{"formula": "B20 AlPt", "case": "(201)-oriented surface", "xc": "r2SCAN", "work function φ [eV]": 4.57}
{"formula": "Al₂Mg₉P₈", "sg": "Cc", "xc": "HSE06", "theoretical smallest direct gap [eV]": 1.98}
{"formula": "calcio-olivine (Ca₂SiO₄)", "xc": "the study of doping limits (r2SCAN, against HSE06's band edges)", "p-type Fermi-level pinning energy above the valence-band maximum [eV]": 0.61, "n-type doping limit below the CBM [eV]": 0.00}
{"formula": "BeF2", "sg": "Cmcm", "xc": "HSE06", "theoretical E_gap [eV]": 10.91}
{"formula": "Zn₂Cd₂TeSe₃", "sg": "C2", "xc": "r2SCAN+rVV10", "cell volume per atom [A^3/atom]": 26.6}
{"formula": "AlCsOTe", "sg": "Cmcm", "xc": "r2SCAN+rVV10", "formation energy [eV/atom]": -1.88}
{"formula": "Cu₆Ge", "sg": "R3̄m", "case": "(112̄0)-oriented surface", "xc": "r2SCAN", "work function φ [eV]": 4.86}
{"formula": "t-ZrO₂", "xc": "HSE06", "theoretical smallest direct gap [eV]": 5.80, "lab value": "ZrO2 (tetragonal, P42/nmc): smallest direct gap 5.87 eV (film, nanostructure, 5 nm layers in Al2O3 nanolaminate, Al2O3 absorption subtracted, optical transmission and reflection)"}
{"formula": "Co₈NbHf₂Sc", "sg": "R3m", "xc": "r2SCAN", "magnetic moment per atom [μB/atom]": 0.71}
{"formula": "ReTeSe", "sg": "P1̄", "xc": "r2SCAN+rVV10", "cell volume per atom [A^3/atom]": 23.4}
{"formula": "Ta₄Na₆O₁₃", "sg": "P2₁", "xc": "r2SCAN", "STH binding energy [eV]": 0.93, "position of the hole polaron level relative to the valence band edge [eV]": 2.47}
{"formula": "La₂O₃", "sg": "P4₂/nmc", "case": "(102)-oriented surface", "xc": "r2SCAN", "surface energy [J m⁻²]": 0.90}
{"formula": "GaAg₂O₃", "sg": "C2/m", "xc": "r2SCAN", "cell volume per atom [A^3/atom]": 12.3}
{"formula": "Cs4Ti3Cl10", "sg": "Cmce", "xc": "r2SCAN+U", "cell volume per atom [A^3/atom]": 31.0}
{"formula": "Zr₃InTe₆", "sg": "P3̄1m", "xc": "r2SCAN+rVV10", "formation energy [eV/atom]": -0.91}
{"formula": "Na2BaCuGaSi3", "sg": "Pmn21", "xc": "r2SCAN", "cell volume per atom [A^3/atom]": 23.5}
{"formula": "Ti4Ta2C5", "sg": "C2/m", "xc": "r2SCAN", "crystallographic density D_x [g cm⁻³]": 8.09, "energy above the convex hull of competing phases [meV per atom]": -25, "E_coh per atom [eV/atom]": 7.57, "electronic DOS g(E_F) [per eV per atom]": 0.32}
{"formula": "AuCu₅Ge₅BO₁₈", "sg": "P1", "xc": "r2SCAN+U", "theoretical smallest direct gap [eV]": 1.68}
{"formula": "HgGa2S3Br2", "sg": "Amm2", "xc": "r2SCAN+rVV10", "magnetic moment per atom [μB/atom]": 0.00}
{"formula": "delta-MoN", "sg": "P6₃mc", "xc": "r2SCAN", "magnetic moment per atom [μB/atom]": 0.00}
{"formula": "MnTa₂Si₆", "sg": "Immm", "xc": "r2SCAN", "modulus of rigidity [GPa]": 153, "modulus of elasticity [GPa]": 353}
{"formula": "Sn₃Pt₂Co", "sg": "P6₃/mmc", "xc": "r2SCAN", "cell volume per atom [A^3/atom]": 19.0}
{"formula": "Ga₂Ni₇O₁₀", "sg": "P1̄", "xc": "HSE06", "theoretical smallest direct gap [eV]": 4.11, "crystallographic density D_x [g cm⁻³]": 6.53, "energy above the convex hull of competing phases [meV per atom]": 61}
{"formula": "SnNb3O6", "sg": "P63", "xc": "r2SCAN", "modulus of rigidity [GPa]": 58, "modulus of elasticity [GPa]": 143}